Simulation summary

[PET-OMat-S (machine-learned potential)] AsBa₄P₃Ru₄ (space group I4mm): formation energy = -0.8 eV per atom
[DFT (LDA)] NbS₂Se₂Sn (space group C2/m), two-dimensional (2D) nanosheet, 1 layer (remark: doubtful: it includes the strain energy of another functional's geometry): formation energy = -0.6 eV per atom
[DFT (r2SCAN)] AgAl₂Cu₂ (space group P4/mbm): formation energy = -0.1 eV per atom
[DFT (r2SCAN)] Au₃Ni₄ (space group I4/mmm): formation energy = 0.1 eV per atom
[r2SCAN+rVV10] Rh7Co2 (space group P-31m) (remark: not the ground state): formation energy = 0.0 eV per atom
[vdW-DF2] Hf₅Se₄Te₄ (space group C2/m) (remark: doubtful: it includes the strain energy of another functional's geometry): formation energy = -0.9 eV per atom
[DFT (LDA)] Ag3SeF2 (space group Immm): formation energy = -0.7 eV per atom
[hybrid DFT (HSE06)] InLa₃Ru (space group P6₃/mmc) (remark: doubtful: it includes the strain energy of another functional's geometry): formation energy = -0.5 eV per atom
[DFT (r2SCAN)] AuBaGe₂ (space group Cmcm): formation energy = -0.6 eV per atom
[mBEEF] Al₂BaS₄ (space group P4/nbm) (remark: doubtful: it includes the strain energy of another functional's geometry): formation energy = -1.7 eV per atom
[DFT (PBEsol)] Al₆HfTi₄Zr₃ (space group Imm2): formation energy = -0.4 eV per atom
[DFT (r2SCAN)] IrMgSc₂ (space group P4/mmm): formation energy = -0.6 eV per atom